First-principles data

Q: What does transition-state theory on r²SCAN+rVV10 give for the reaction O-H* + Ru(EtCp)(NC4H4) → O-Ru(EtCp)* + pyrrole (Ru(EtCp)(NC4H4) = (ethylcyclopentadienyl)(pyrrolyl)ruthenium) at a full inhibitor layer of (dimethylamino)trimethylsilane (bound by SiMe3(NMe2) + H* → SiC3H9* + C2H7N; 0.7 per nm²) on methylated amorphous SiO2 with 2.8 × 10¹⁴ Si-CH3/cm² and 1.4 × 10¹⁴ OH/cm² (SiOCH model) (1.45 nm² cell, gas at 10 Pa) (remark: not checked against measurements; from a constrained structure, not a true saddle; one patch of a glass that a learned potential made; the slab may have a lower form; the true top may be higher; with estimated vibrations)?
A: The activation energy of the reaction from the adsorbed state, from the local Arrhenius slope at 250 °C is 1.10 eV, the log10 of the pre-exponential factor for the reaction from the adsorbed state in s⁻¹ at 250 °C is 11.8, the log10 of the first-order rate constant for reaction of the adsorbed species, in s⁻¹, at 250 °C is 1.2, the log10 of the reverse rate constant in s⁻¹ at 250 °C is 12.6 and the log10 of the reaction probability at 250 °C is -15.2.

Q: What does RPBE give for GaAs in F-43m, no. 216 (in uniaxial strain normal to (100), lateral lattice held)?
A: The true tensile stress at 36% strain is 15.2 GPa, the true tensile stress at 39% strain is 15.0 GPa and the true tensile stress at 42% strain is 14.7 GPa.

Task: estimate the r2SCAN result for N on Ge's site next to interstitial F in diamond-cubic Ge in Fd-3m (at the measured lattice, charge 0).
Answer: QTAIM charge of a single Ge atom 4.0 Å away from the defect centre -0.01 e, mean QTAIM charge q(Ge) of 3 atoms 4.1 Å from the centre of the defect -0.02 e, mean QTAIM charge q(Ge) of 2 atoms 4.2 Å from the centre of the defect -0.01 e, QTAIM charge of a single Ge atom 4.5 Å away from the defect centre 0.01 e and QTAIM charge of a single Ge atom 4.9 Å away from the defect centre 0.00 e

Task: estimate the r²SCAN+rVV10 result for the band of the torsion of OH bonded to Ga (the higher in wavenumber of 2 such; 2 modes per cell) on hydroxylated (010) face of β-phase Ga2O3 with singly coordinated OH at 5.8 nm⁻² and bridging OH at 5.8 nm⁻² (1.4 nm² cell) (remark: such values missed their lab check in r2SCAN+rVV10; noisy force constants).
Answer: intensity-weighted ⟨ν̃_harm⟩ 695 cm⁻¹ and harmonic frequency of the deuterated isotopologue (D replacing H) 499 cm⁻¹

Task: estimate the LC-ωPBE-D3(BJ)/SMD//B3LYP-D4 result for aqueous In-As scission with HCl as the etching species (InCl2(H2O)-AsH2 cluster for InAs) (3 further explicit waters, etchant at 1 mol/L, its parts already together, a path on which the metal first binds the new group) (remark: this method missed its lab check; includes the metal's uptake of water; the metal may hold too few waters).
Answer: ΔG of the reactant complex vs. separated reactants (25 °C) 11.7 kJ mol⁻¹, ΔG_TS1 relative to the sum of the isolated reactants (In–Cl bond making, T = 25 °C) 27.7 kJ mol⁻¹, ΔG of the first intermediate (bond unbroken, new non-aqua ligand on the metal) vs. separated reactants at 25 °C -18.8 kJ mol⁻¹, Gibbs free energy change from the isolated reactants to the second transition state (hydrogen transfer) at 25 °C 18.6 kJ mol⁻¹, Gibbs free energy of the second intermediate (bond intact, new non-water ligand on the metal) relative to the separated reactants at 25 °C -25.6 kJ mol⁻¹ and G_rel of the product complex (25 °C, reference: infinitely separated reactants) -8.9 kJ mol⁻¹

Q: What does LAK on r²SCAN geometries give for an O atom (bonded to 2 In and 1 Ga at 1.83 to 2.12 Å) in amorphous InGaZnO4 cooled from the melt at 3 K/ps (defect-free, quenched sample 2) (remark: such values missed their lab check; a learned potential made the glass)?
A: The electric quadrupole coupling constant C_Q of the O-17 nucleus is 5.22 MHz.

Task: estimate the scalar-relativistic LDA result for an isolated neutral Cr–La atom pair (lowest electronic state found, relative to the separate atoms) (remark: not checked against measurements).
Answer: potential energy of interaction with the atoms 2.2 Å apart -3.067 eV

Q: What does r²SCAN+rVV10 give for the reaction H(surface) + HCl(g) → Cl(surface) + H2(g) on Si0.5Ge0.5(100)-(2×1), with one H on each dimer atom, after replacing 4.9 H per nm² by Cl (1.23 nm² cell) (remark: this method missed its lab check on metals; one random arrangement of the alloy)?
A: The ΔE_r averaged over coverage from 0 to this value is -0.77 eV and the average ΔE of reaction over the coverage range from 3.3 per nm² to the present coverage is -0.60 eV.

Task: estimate the PBEsol result for rutile-structured TiO2 with 1 aluminum substituted for titanium and 1 interstitially incorporated hydrogen per 8 formula units (lowest arrangement found, (110) film clamped to the lattice of IrO2, space group P1) (remark: not checked against measurements).
Answer: lowest optical phonon frequency at q = 0 (25-atom cell, no non-analytic correction) 67 cm⁻¹ and maximum zone-center optical frequency ω_max for the 25-atom cell excluding LO-TO splitting 3171 cm⁻¹

Q: What does RPBE give for the vacancy-mediated Al self-diffusion jump in Mo3Al8 in C2/m, no. 12 (2.69 Å jump with fractional vector 0.04, -0.5, -0.19, from the 4i Al site whose nearest neighbor is Al at 2.65 Å to the 4i Al site whose nearest neighbor is Al at 2.68 Å, cell with β = 101°) (remark: not checked against measurements)?
A: The energy barrier E_b is 0.46 eV and the backward hop barrier is 0.61 eV.

Task: estimate the optB88-vdW//rev-vdW-DF2 result for SiH3Cl adsorbed on Ti5Si3(0001) exposing both Si and Ti atoms (remark: the same calculation in rev-vdW-DF2 missed its lab check on binding energies; the program warned about an electronic state).
Answer: harmonic Gibbs free energy of adsorption at 10 Pa and 200 °C -1.30 eV, harmonic Gibbs free energy of adsorption at 10 Pa and 300 °C -1.04 eV and harmonic Gibbs free energy of adsorption at 10 Pa and 400 °C -0.78 eV

Task: estimate the r²SCAN+rVV10 result for atomic N adsorbed on aminated monoclinic HfO2(001), with 3.8 bridging NH2 and 3.8 bridging OH per nm² (coverage 0.95 per nm²) (remark: not checked against measurements; the surface is metastable, as it has a lower form; at best metastable, as a reacted form is lower in r2SCAN+rVV10; a bond of the surface opens).
Answer: adsorbate binding energy E_b (more negative = stronger binding) -1.57 eV and E_ad referenced to 0.5 N2 3.22 eV

Q: What does B3LYP-D4/C-PCM with 12 explicit outer waters give for [MnCl2(H2O)4] dissolved in water (octahedral, sextet)?
A: The average bond distance r(Mn–Cl) is 2.619 Å, the ⟨r(Mn–OH2)⟩ is 2.220 Å, the number of H-bonds donated by the solute to the outer waters is 8 and the number of HOH···solute hydrogen bonds from the outer waters is 9.

Task: estimate the r²SCAN+rVV10 result for initially bare amorphous Al2O3, after adsorbing 0.9 HF per nm² (1.11 nm² cell) (remark: a rebuilt layer, which a real surface needn't reach; one patch of a glass that a learned potential made).
Answer: total number of ruptured back bonds in the cell 1

Q: What does r²SCAN+rVV10//rev-vdW-DF2 give for Al–Cl scission in adsorbed Al(CH3CH(CH2)CH3)3Cl yielding surface-bound Al(CH3CH(CH2)CH3)3 and Cl fragments on Al-terminated γ-TiAl(110) (remark: this method puts whole depositions too far uphill; the slab's lower magnetic state isn't used)?
A: The ΔE of reaction with adsorbates at infinite separation is 0.10 eV.

Q: What does optB88-vdW//r²SCAN+rVV10 give for the reaction AlMe2(OiPr) → AlMe(OiPr)* + Me* (AlMe2(OiPr) = isopropoxodimethylaluminium) at a full inhibitor layer of bis(dimethylamino)dimethylsilane (bound by SiMe2(NMe2)2 → SiC6H17N2* + ½ H2; 1.9 per nm²) on clean Ru(0001) (1.57 nm² cell) (remark: not checked against measurements; from a constrained structure, not a true saddle; the inhibitors move aside, over an unknown barrier; the top may be a constrained point on the way into the layer)?
A: The transition-state level, with the zero of energy at the separated reactants is -0.48 eV.

Task: estimate the RPBE on r²SCAN geometries result for the γ-line for a rigid shift of 1/3[-1-123] on the (11-22) plane of Os in P6_3/mmc, no. 194 (remark: not checked against measurements).
Answer: γ_usf, relaxed parallel as well as perpendicular to the slip plane 2705 mJ/m²

Q: What does PBE0-D3(BJ)/SMD//B3LYP-D4 with no outer waters give for the aqueous conversion of [Co(C2H6O7P2)(H2O)4] (octahedral, quartet, ligand bound by 2 phosphoryl O, protonated at alcohol O and phosphoryl O ×2) to [Co(C2H6O7P2)(H2O)5] (octahedral, quartet, ligand bound by 1 phosphoryl O, protonated at alcohol O and phosphoryl O ×2) (balanced by liquid water; ligand, in any protonation state: 1-hydroxyethane-1,1-diphosphonate) (remark: not checked against measurements)?
A: The Gibbs energy change under standard-state conditions at 25 °C is 6.3 kJ mol⁻¹.

Q: What does r2SCAN give for an O atom (bonded to 1 Ga and 3 Zn at 1.84 to 2.21 Å) in amorphous Ga-Zn oxide (Ga:Zn = 1:1) (defect-free, quenched sample 1) (remark: such values missed their lab check; a learned potential made the glass)?
A: The electric quadrupole coupling constant C_Q of the O-17 nucleus is -2.12 MHz and the quadrupole asymmetry parameter η is 0.37.

Q: What does r²SCAN + T-matrix and Boltzmann transport give for a Sc substitutional on In in zinc-blende InP in F-43m, no. 216 (neutral) (remark: this method missed its lab check)?
A: The κ_ph (T = 300 K, n_def = 1 × 10¹⁷ cm⁻³) is 64.1 W/m·K, the κ_lat(300 K) at a defect concentration of 1×10¹⁸ cm⁻³ is 62.8 W/m·K, the lattice thermal conductivity (LTC) with 1 × 10^19 defects/cm^3 at room temperature is 53.3 W/m·K, the κ_latt(300 K) at a defect concentration of 1×10²⁰ cm⁻³ is 27.9 W/m·K and the phonon heat conductivity for 1 × 10²¹ defects per cubic centimeter at room temperature is 11.0 W/m·K.

Task: estimate the r²SCAN+rVV10 result for the band of the Si-H stretch of SiH2 bonded to C and Si (2 modes per cell) at the reacting site after the step SiH3CH3(g) → SiH2CH3* + H* (at two bonded surface atoms (bare Si and bare Si)) on otherwise H-covered Si(110) (1.3 nm² cell) (remark: the product may have lower forms).
Answer: lowest harmonic normal-mode frequency within the band 2188 cm⁻¹ and position of the band's highest-lying mode in the harmonic approximation 2217 cm⁻¹

Q: What does HSE06 on r²SCAN+rVV10 geometries give for bulk monoclinic (P21/c) ZrO2 (clamped to the polar phase's lattice in its (001) plane, twofold axis a along the polar phase's long axis) (remark: not checked against measurements)?
A: The calculated electronic band gap is 5.3 eV.

Q: What does rev-vdW-DF2 give for H2(a) + Cl(a) → HCl(a) + H(a) on Cu(111) (remark: this method missed its lab check)?
A: The E_TS − E_IS, with the reactants adsorbed separately as the initial state is 1.03 eV.

Q: What does transition-state theory with Eckart tunneling on r²SCAN-D4//ωB97X-D3(BJ) give for the gas-phase protolysis MoCl4 + CH3CH(CH3)OH → Mo(CH3CH(CH3)O)Cl3 + HCl (remark: the same calculation in ωB97M-V missed its lab check on rates; overstated, as the saddle lies below the reactants)?
A: The log10 rate constant (cm3 molecule-1 s-1, 100 °C, high-P limit) is -12.7, the log10 rate constant (cm3 molecule-1 s-1, 200 °C, high-P limit) is -13.1, the log10 rate constant (cm3 molecule-1 s-1, 300 °C, high-P limit) is -13.4 and the log10 rate constant (cm3 molecule-1 s-1, 400 °C, high-P limit) is -13.5.

Q: What does rev-vdW-DF2//r²SCAN+rVV10 give for the reaction OH* + BuSH → SBu* + H2O (BuSH = butanethiol) on TiN(111) ending in a complete oxygen layer at the would-be nitrogen sites, with every third O atom bonded to H (0.93 nm² cell) (remark: not checked against measurements; the gaseous product is hardly bound there)?
A: The ΔE_rxn (separated reactants → adsorbed products) is 0.25 eV.

Task: estimate the transition-state theory on r²SCAN+rVV10 (no better than guessing on published processes) result for the initial uptake of tricarbonyl(trimethylenemethane)ruthenium after the inhibitor hexafluoroacetylacetone (enol) (100 Pa; a layer with a one-molecule gap in each cell wherever it stays) on bare TiN(100) compared with a-Si3N4 terminated by 4.3 NH2 and 4.3 NH groups per nm² (precursor at 10 Pa) (remark: this method missed its lab check on sticking probabilities; first steps on ideal surfaces, not a film's selectivity; one patch of a glass that a learned potential made; the limits are for a further step that takes 1 s or no time; the slab has a lower form; this approach missed its lab check on selectivity; uptake on Si3N4 may be too low; uptake on TiN(100) is rough).
Answer: lower end of the estimated range of log10 of the TiN(100) versus Si3N4 uptake-rate ratio at 150 °C -11.0, lower end of the estimated range of log10 of the TiN(100) versus Si3N4 uptake-rate ratio at 250 °C -11.4, lower end of the estimated range of log10 of the TiN(100) versus Si3N4 uptake-rate ratio at 350 °C -11.6, upper limit of the base-10 logarithm of the uptake rate on TiN(100) relative to Si3N4 at 150 °C -0.3, upper limit of the base-10 logarithm of the uptake rate on TiN(100) relative to Si3N4 at 250 °C 1.9 and upper limit of the base-10 logarithm of the uptake rate on TiN(100) relative to Si3N4 at 350 °C 2.4

Q: What does PBEsol give for tetragonal Hf0.5Zr0.5O2 (P42/nmc) whose cation sites are 12.5% La and 6.25% Ce and whose O sites are 3.12% vacant for charge compensation (stress-free, one quasi-random Hf13Zr13La4Ce2O62 cell) (remark: not checked against measurements; the tetragonal cell is distorted, and is tetragonal only on average)?
A: The average ion-clamped dielectric constant ε_∞ is 5.44.

Task: estimate the r2SCAN result for interstitial Y in amorphous W2N (relaxed from the largest voids, mean over sites) (remark: not checked against measurements; a learned potential made the glass; the glass settled further at some sites).
Answer: solution energy relative to bulk Y -1.67 eV

Task: estimate the rev-vdW-DF2//r²SCAN+rVV10 result for an inhibitor layer of butanethiol (bound by BuSH → C4H9S* + H*, opening a bond of the surface) on F/NH-terminated amorphous Si3N4 (4.3 F nm⁻², 4.3 NH nm⁻²) (1.16 nm² cell) (remark: r2SCAN+rVV10 missed its lab check on layers' densities and losses; one patch of a glass that a learned potential made; sensitive to the site; the slab has a lower form; this layer may not form).
Answer: areal density at saturation (limit: no sites left, or further molecules bound more than 1.1 eV less strongly than the first) 1.7 molecules per nm²

Task: estimate the transition-state theory on ωB97M-V//r²SCAN+rVV10 result for the reaction GaH(g) + NH2* → NH(GaH2)* (insertion in a surface bond) at a surface Al atom on otherwise H-covered AlN(0001) (H on three top atoms in four, a neighbouring Al bears H, 1.00 nm² cell) (remark: not checked against measurements; a lower path may exist; the surface rearranged as it relaxed).
Answer: log10 of the rate in s⁻¹ per unoccupied site for gas-phase reactant at 1 Torr crossing the barrier at 1100 °C 0.1, log10 of the rate in s⁻¹ per unoccupied site for gas-phase reactant at 1 Torr crossing the barrier at 1350 °C 0.6, log10 of the rate in s⁻¹ per unoccupied site for gas-phase reactant at 1 Torr crossing the barrier at 1600 °C 1.0, log10 of the surface reaction rate constant in s⁻¹, starting from the adsorbed state, at 1100 °C 2.1, log10 of the surface reaction rate constant in s⁻¹, starting from the adsorbed state, at 1350 °C 3.9 and log10 of the surface reaction rate constant in s⁻¹, starting from the adsorbed state, at 1600 °C 5.2

Q: What does ωB97M-V//PBE0-D3(BJ) give for the gas-phase reaction SnMe3F → SnMe2F + Me?
A: The bond-breaking enthalpy at 298 K is 293.2 kJ mol⁻¹, the ΔG (298 K, 1 bar) is 244 kJ mol⁻¹, the ΔG (500 K, 1 bar) is 210 kJ mol⁻¹ and the ΔG (700 K, 1 bar) is 176 kJ mol⁻¹.

Task: estimate the r²SCAN+rVV10 result for an unsupported 5-cation-layer (111) slab cleaved from ferroelectric o-Hf0.5Zr0.5O2 (Pca21) (polar axis c, Hf and Zr in alternate planes, with 1 × (O replaced by N on the positive face and O replaced by F on the negative face) per 45 Å² cell) (remark: the same calculation in HSE06 missed its lab check; the k-mesh can miss a band edge).
Answer: E_vac − E_VBM(bulk) at the positive polar surface 6.90 eV and ionization energy from the bulk VBM at the negative polar surface 7.16 eV